## TlC4O2F2 [P-1]
r²SCAN results
11 component of the elastic stiffness tensor in Voigt notation: 17.6 GPa
12 component of the elastic stiffness tensor in Voigt notation: 12.8 GPa
13 component of the elastic stiffness tensor in Voigt notation: 16.0 GPa
22 component of the elastic stiffness tensor in Voigt notation: 29.6 GPa
23 component of the elastic stiffness tensor in Voigt notation: 27.9 GPa
33 component of the elastic stiffness tensor in Voigt notation: 88.1 GPa

## CdSeO3·H2O [Pnma]
r2SCAN+rVV10 results
11 component of the elastic stiffness tensor in Voigt notation: 29.1 GPa
12 component of the elastic stiffness tensor in Voigt notation: 14.2 GPa
13 component of the elastic stiffness tensor in Voigt notation: 21.1 GPa
22 component of the elastic stiffness tensor in Voigt notation: 79.0 GPa
23 component of the elastic stiffness tensor in Voigt notation: 29.4 GPa
33 component of the elastic stiffness tensor in Voigt notation: 86.9 GPa

## lanthanum gold sulfide (La3AuS6) [P-1]
r2SCAN+rVV10 results
24 component of the elastic stiffness tensor in Voigt notation: -4.1 GPa
25 component of the elastic stiffness tensor in Voigt notation: -6.7 GPa
26 component of the elastic stiffness tensor in Voigt notation: -3.5 GPa
34 component of the elastic stiffness tensor in Voigt notation: -6.4 GPa
35 component of the elastic stiffness tensor in Voigt notation: -5.1 GPa
36 component of the elastic stiffness tensor in Voigt notation: -0.9 GPa

## strontium iridium oxide (SrIrO4) [Pbcm]
r²SCAN results
11 component of the elastic stiffness tensor in Voigt notation: 184 GPa
12 component of the elastic stiffness tensor in Voigt notation: 67.7 GPa
13 component of the elastic stiffness tensor in Voigt notation: 82.1 GPa
22 component of the elastic stiffness tensor in Voigt notation: 297 GPa
23 component of the elastic stiffness tensor in Voigt notation: 61.7 GPa
33 component of the elastic stiffness tensor in Voigt notation: 320 GPa

## ZrPdPt [Cmcm]
r²SCAN results
44 component of the elastic stiffness tensor in Voigt notation: 23.1 GPa
55 component of the elastic stiffness tensor in Voigt notation: 73.7 GPa
66 component of the elastic stiffness tensor in Voigt notation: 65.3 GPa

## TaPd5Zn [P4/mmm]
r²SCAN results
11 component of the elastic stiffness tensor in Voigt notation: 265 GPa
12 component of the elastic stiffness tensor in Voigt notation: 129 GPa
13 component of the elastic stiffness tensor in Voigt notation: 137 GPa
33 component of the elastic stiffness tensor in Voigt notation: 213 GPa
44 component of the elastic stiffness tensor in Voigt notation: 92.7 GPa
66 component of the elastic stiffness tensor in Voigt notation: 97.3 GPa

## FeCo4 [C2/m]
r²SCAN results
46 component of the elastic stiffness tensor in Voigt notation: 46.8 GPa

## iron vanadium molybdenum oxide (FeVMoO7) [P-1]
r2SCAN+U results
11 component of the elastic stiffness tensor in Voigt notation: 134 GPa
12 component of the elastic stiffness tensor in Voigt notation: 40.3 GPa
13 component of the elastic stiffness tensor in Voigt notation: 81.6 GPa
22 component of the elastic stiffness tensor in Voigt notation: 124 GPa
23 component of the elastic stiffness tensor in Voigt notation: 46.2 GPa
33 component of the elastic stiffness tensor in Voigt notation: 169 GPa

## yttrium copper aluminum germanide (YCu2AlGe) [I4mm]
r²SCAN results
11 component of the elastic stiffness tensor in Voigt notation: 182 GPa
12 component of the elastic stiffness tensor in Voigt notation: 47.5 GPa
13 component of the elastic stiffness tensor in Voigt notation: 82.0 GPa
33 component of the elastic stiffness tensor in Voigt notation: 159 GPa
44 component of the elastic stiffness tensor in Voigt notation: 53.3 GPa
66 component of the elastic stiffness tensor in Voigt notation: 50.9 GPa

## PtCr2Te6 [P-31m]
r2SCAN+rVV10 results
11 component of the elastic stiffness tensor in Voigt notation: 75.7 GPa
12 component of the elastic stiffness tensor in Voigt notation: 37.1 GPa
13 component of the elastic stiffness tensor in Voigt notation: 30.1 GPa
33 component of the elastic stiffness tensor in Voigt notation: 36.2 GPa
44 component of the elastic stiffness tensor in Voigt notation: 12.7 GPa
15 component of the elastic stiffness tensor in Voigt notation: 8.2 GPa

## Sc-Ti-Co compound ScTiCo [P-62m]
r²SCAN results
11 component of the elastic stiffness tensor in Voigt notation: 155 GPa
12 component of the elastic stiffness tensor in Voigt notation: 119 GPa
13 component of the elastic stiffness tensor in Voigt notation: 87.6 GPa
33 component of the elastic stiffness tensor in Voigt notation: 162 GPa
44 component of the elastic stiffness tensor in Voigt notation: 37.3 GPa

## Mg4MnSe5 [Cm]
r2SCAN+rVV10 results
11 component of the elastic stiffness tensor in Voigt notation: 83.2 GPa
12 component of the elastic stiffness tensor in Voigt notation: 33.1 GPa
13 component of the elastic stiffness tensor in Voigt notation: 38.9 GPa
22 component of the elastic stiffness tensor in Voigt notation: 79.0 GPa
23 component of the elastic stiffness tensor in Voigt notation: 42.6 GPa
33 component of the elastic stiffness tensor in Voigt notation: 73.5 GPa

## Sr4LaMn5O15 [C2/m]
r2SCAN+U results
44 component of the elastic stiffness tensor in Voigt notation: 117 GPa
55 component of the elastic stiffness tensor in Voigt notation: 123 GPa
66 component of the elastic stiffness tensor in Voigt notation: 125 GPa
15 component of the elastic stiffness tensor in Voigt notation: 2.8 GPa
25 component of the elastic stiffness tensor in Voigt notation: -6.5 GPa
35 component of the elastic stiffness tensor in Voigt notation: -8.9 GPa

## FeP4O11 [P-1]
r2SCAN+U results
11 component of the elastic stiffness tensor in Voigt notation: 81.8 GPa
12 component of the elastic stiffness tensor in Voigt notation: 3.3 GPa
13 component of the elastic stiffness tensor in Voigt notation: 10.4 GPa
22 component of the elastic stiffness tensor in Voigt notation: 82.1 GPa
23 component of the elastic stiffness tensor in Voigt notation: 12.2 GPa
33 component of the elastic stiffness tensor in Voigt notation: 68.3 GPa

## Zn-In compound Zn5In [C2/m]
r²SCAN results
46 component of the elastic stiffness tensor in Voigt notation: -14.1 GPa

## mercury cadmium telluride (Hg3CdTe4) [P-43m]
r2SCAN+rVV10 results
11 component of the elastic stiffness tensor in Voigt notation: 52.8 GPa
12 component of the elastic stiffness tensor in Voigt notation: 38.0 GPa
44 component of the elastic stiffness tensor in Voigt notation: 19.6 GPa